* 4H-CSi, iron in an interstitial position, 4H polytype, charge 0, spin 1, about C3v symmetry, nucleus: C with 4 Si at 1.88 to 1.89 Å, 4.63 Å from the atom with the most spin, mean of 3 alike: r2SCAN on HSE06 geometries (remark: in a test radical the isotropic part was over 25% off the all-electron value) ¹³C Fermi contact term a 4.80 MHz, b(¹³C) (where A∥ = a + 2b) 0.83 MHz